DFT results

| Formula | Case | Method | Remark | ⁵⁵Mn Fermi contact parameter [MHz] | ⁵⁵Mn dipolar HFC constant (A∥ − A_iso)/2 [MHz] |
|---|---|---|---|---|---|
| wurtzite gallium mononitride | complex of a substitutional calcium impurity at the gallium site and a substitutional manganese impurity at the gallium site, charge 0, spin 3/2, about Cs symmetry, nucleus: Mn with 4 N at 1.77 to 1.93 Å, part of the defect and with the most spin | DD-PBE0 on HSE06 geometries | transition-metal guests' couplings missed their lab check; the orbital term is left out, and may be large | -86.6 | -42.2 |
| rutile (titanium(IV) oxide) | substitutional manganese impurity at the titanium site, charge -2, spin 5/2, about D2h symmetry, nucleus: Mn with 6 O at 2.07 to 2.11 Å, part of the defect and with the most spin | r2SCAN on HSE06 geometries | transition-metal guests' couplings missed their lab check; the orbital term is left out, and may be large | -124 | 1.10 |